DFT results

- Ni₃Si [No. 221], L1_2 structure, uniaxial tension along [100], all other stress components relaxed: r2SCAN meta-GGA (remark: not checked against measurements; run without spin, though a magnetic state lies lower at the highest stress; in r2SCAN an instability sets in before the peak) engineering strain corresponding to the ideal tensile strength 30 %
- ZnO [No. 186], wurtzite, uniaxial tension along [101̄1], all other stress components relaxed: DFT (PBEsol) (remark: not checked against measurements) engineering strain corresponding to the ideal tensile strength 19.3 %